Calculated properties

Task: estimate the RS-DDH result for MgY2GeO6 [R-3].
Answer: calculated smallest direct gap 7.400 eV